Computed values

formula  space group  case  theory  remark  energy relative to the ordered Pmmm structure [meV atom⁻¹]
Ti2CdPb  I4/mmm  -  DFT (PBEsol)  doubtful: it includes the strain energy of another functional's geometry  -16.12
IrRh  P4/mmm  -  TPSS  doubtful: it includes the strain energy of another functional's geometry  -0.901
Fe2CoCu  Cmcm  -  PET-OMat-S (machine-learned potential)  -  -6.351
Sc2In3AlN6  Fmmm  Fmmm-ordered, unlike-pair fraction 50%  RPBE  doubtful: it includes the strain energy of another functional's geometry  -7.053